Simulation summary

[r²SCAN on HSE06 geometries] m-HfO2, tungsten–vacancy defect pair (W_Hf–v_O), charge +2, spin 1, on the O site with 3 Hf at a mean 2.08 Å, about C1 symmetry, nucleus: O with 1 W at 2.02 Å and 3 Hf at 2.19 to 2.32 Å, 2.02 Å from the atom with the most spin (remark: in a test radical the isotropic part was over 25% off the all-electron value): ¹⁷O isotropic hyperfine coupling constant = -7.86 MHz, electron–nuclear dipolar coupling constant T for ¹⁷O (A∥ = A_iso + 2T) = 2.69 MHz
[HSE] α-Al2O3, palladium dopant on an aluminum site (Pd_Al), charge 0, spin 1/2, about C1 symmetry, nucleus: O with 3 Al at 1.83 to 1.97 Å and 1 Pd at 1.98 Å, 1.98 Å from the atom with the most spin: ¹⁷O isotropic hyperfine coupling constant = -13.3 MHz, electron–nuclear dipolar coupling constant T for ¹⁷O (A∥ = A_iso + 2T) = -3.49 MHz, ¹⁷O quadrupolar coupling constant C_Q = -4.80 MHz, electric field gradient asymmetry parameter = 0.65, atomic spin population (Voronoi partitioning) = 0.015 electrons, s-orbital spin population in the atom's PAW sphere = 0.002 electrons
[r²SCAN on HSE06 geometries] monoclinic ZrO2 (P21/c), Ti on Zr's site next to a vacancy of O, charge 0, spin 1, on the O site with 3 Zr at a mean 2.09 Å, about C1 symmetry, nucleus: O with 3 Zr at 2.06 to 2.12 Å, 3.67 Å from the atom with the most spin (remark: in a test radical the isotropic part was over 25% off the all-electron value): ¹⁷O isotropic hyperfine coupling constant = -3.55 MHz, electron–nuclear dipolar coupling constant T for ¹⁷O (A∥ = A_iso + 2T) = -1.28 MHz